First-principles data

Sc2Ni2Ge (C2/c)
functional: DFT-r2SCAN
ρλ product along the least favorable axis: 26.5 ×10⁻¹⁶ Ω m²

TiCo₆Si₆ (P6/mmm)
functional: DFT-r2SCAN
ρλ product along the least favorable axis: 40.2 ×10⁻¹⁶ Ω m²
spin polarization of the current: -3 %

Mg2ZrPd9 (P4/mmm)
functional: DFT-r2SCAN
ρλ product along the least favorable axis: 15.7 ×10⁻¹⁶ Ω m²

SrCu₄Ga₆ (P6̄m2)
functional: DFT-r2SCAN
ρλ product along the least favorable axis: 19.5 ×10⁻¹⁶ Ω m²

Mn₂Pd₆B (P4/mmm)
functional: DFT-r2SCAN
ρλ product along the least favorable axis: 25.9 ×10⁻¹⁶ Ω m²
spin polarization of the current: 66 %

La₄GeAs₂Te (P2/m)
functional: r²SCAN+rVV10
ρλ product along the least favorable axis: 136 ×10⁻¹⁶ Ω m²

BaMgGa₂ (P2₁/m)
functional: DFT-r2SCAN
ρλ product along the least favorable axis: 116 ×10⁻¹⁶ Ω m²

LaNi₁₂ (I4/mmm)
functional: DFT-r2SCAN
ρλ product along the least favorable axis: 15.4 ×10⁻¹⁶ Ω m²
spin polarization of the current: 73 %

LaMgAl₄ (P6/mmm)
functional: DFT-r2SCAN
ρλ product along the least favorable axis: 51.5 ×10⁻¹⁶ Ω m²

VCrAlC (P-6m2)
functional: DFT-r2SCAN
ρλ product along the least favorable axis: 105 ×10⁻¹⁶ Ω m²

Ag4BiF10 (I4/m)
functional: DFT-r2SCAN
ρλ product along the least favorable axis: 160 ×10⁻¹⁶ Ω m²
spin polarization of the current: -100 %

SrAg₅In (I4̄m2)
functional: DFT-r2SCAN
ρλ product along the least favorable axis: 18.6 ×10⁻¹⁶ Ω m²

Hf2FeAl3 (R-3m)
functional: DFT-r2SCAN
ρλ product along the least favorable axis: 16.4 ×10⁻¹⁶ Ω m²
spin polarization of the current: 4 %

EuAl4 (I4/mmm)
functional: DFT-r2SCAN
ρλ product along the least favorable axis: 32.9 ×10⁻¹⁶ Ω m²
spin polarization of the current: -16 %

NiCu₃Zn₄ (P4/mmm)
functional: DFT-r2SCAN
ρλ product along the least favorable axis: 8.76 ×10⁻¹⁶ Ω m²
spin polarization of the current: 7 %

Sc₅ZrSn₃ (P6₃/mcm)
functional: DFT-r2SCAN
ρλ product along the least favorable axis: 45.7 ×10⁻¹⁶ Ω m²
spin polarization of the current: 4 %

Ca₃Ni₈Au (R3m)
functional: DFT-r2SCAN
ρλ product along the least favorable axis: 27.6 ×10⁻¹⁶ Ω m²
spin polarization of the current: -25 %

TaWMo₂ (Imm2)
functional: DFT-r2SCAN
ρλ product along the least favorable axis: 11.3 ×10⁻¹⁶ Ω m²

La₄Zn₃Bi₈ (I4̄2m)
functional: r²SCAN+rVV10
ρλ product along the least favorable axis: 185 ×10⁻¹⁶ Ω m²

PtAu₂Ga₂Sn₂ (C2/m)
functional: DFT-r2SCAN
ρλ product along the least favorable axis: 18.9 ×10⁻¹⁶ Ω m²

Sc₂Rh₄Ir₂B (I4/mmm)
functional: DFT-r2SCAN
ρλ product along the least favorable axis: 10.5 ×10⁻¹⁶ Ω m²

La₃Ge₄ (Cmcm)
functional: DFT-r2SCAN
ρλ product along the least favorable axis: 66.2 ×10⁻¹⁶ Ω m²

NiIr5 (Cmmm)
functional: DFT-r2SCAN
ρλ product along the least favorable axis: 7.71 ×10⁻¹⁶ Ω m²
spin polarization of the current: -25 %

Ba3Pd8Bi (R3m)
functional: DFT-r2SCAN
ρλ product along the least favorable axis: 75.5 ×10⁻¹⁶ Ω m²

Mg5IrAu (P4/mmm)
functional: DFT-r2SCAN
ρλ product along the least favorable axis: 15.9 ×10⁻¹⁶ Ω m²

Ba₅In₂Bi (I4/mcm)
functional: DFT-r2SCAN
ρλ product along the least favorable axis: 130 ×10⁻¹⁶ Ω m²
spin polarization of the current: 9 %

LaPd₂Ge₃ (I4/mmm)
functional: DFT-r2SCAN
ρλ product along the least favorable axis: 38.2 ×10⁻¹⁶ Ω m²

Zr₁₀Ir₃Pt₃ (P6̄2m)
functional: DFT-r2SCAN
ρλ product along the least favorable axis: 26.4 ×10⁻¹⁶ Ω m²

Y₅Al₃ (P6₃/mcm)
functional: DFT-r2SCAN
ρλ product along the least favorable axis: 40.3 ×10⁻¹⁶ Ω m²
spin polarization of the current: -8 %

Sr2Au4SnSi3 (P-4m2)
functional: DFT-r2SCAN
ρλ product along the least favorable axis: 19.2 ×10⁻¹⁶ Ω m²

Ca₂ScZrSb₄ (P2/m)
functional: r²SCAN+rVV10
ρλ product along the least favorable axis: 67.0 ×10⁻¹⁶ Ω m²

CrHf₂S₄ (C2/m)
functional: DFT-r2SCAN
ρλ product along the least favorable axis: 70.0 ×10⁻¹⁶ Ω m²